Crystal & Space group & Case & Functional & Remark & Result \\
\hline
adlayer of NO on the Al termination of Al3Ti(110) & - & slab area 1.4 × 10⁻¹⁴ cm² per cell & r2SCAN+rVV10//rev-vdW-DF2 & not checked against measurements & average E_ads at 0.7 adsorbates/nm², negative for exothermic adsorption -3.02 eV \\
α-Ga2O3 & R-3c & interstitial H, charge +1, no free-carrier scattering, 1e20 defects/cm³ & PBEsol (partly with r2SCAN force constants) + T-matrix and Boltzmann transport & the same calculation in r2SCAN missed its lab check on dopants that give free carriers; the defect's scattering is probably a little low & κ_lat perpendicular to c at 300 K 14.2 W/(m K); κph(300 K) along c 14.7 W/(m K) \\
F-covered amorphous HfO2 (6.7 F atoms/nm²) & - & reaction Hf(acac)2* + F* + Sn(acac)2(g) → Hf(acac)3* + SnF(acac)(g) at a top Hf atom (originally bonded to 5 F and 1 O), periodic surface cell, 1.19 nm² in area & HSE06-D3(BJ)//r2SCAN+rVV10 & not checked against measurements; a state may be metastable; crowded by its periodic images; one patch of a glass that a learned potential made; the surface is metastable, as it has a lower form & ΔE of ligand uptake -0.49 eV \\
thermal ALD of MoSi2 on Si-terminated tetragonal MoSi2(112) from MoOCl4, then SiH3Cl & - & doses: 10 Pa for 2 s then 100 Pa for 10 s, with 5 s purges & a mean-field microkinetic model on rev-vdW-DF2 (worse than guessing on published processes) & this model missed its lab check; some by-products' volatility is assumed; saturation is unsure, as dense layers rebuild the surface; no growth of MoSi2, with solid SiO2 favoured; that may be false, as this functional puts deposition too far uphill; not yet steady & net growth per cycle (GPC) of Mo at 100 °C 0.00 atoms/nm²; net growth per cycle (GPC) of Si at 100 °C -0.014 atoms/nm²; net growth per cycle (GPC) of Mo at 200 °C 0.00 atoms/nm²; net growth per cycle (GPC) of Si at 200 °C 0.0082 atoms/nm² \\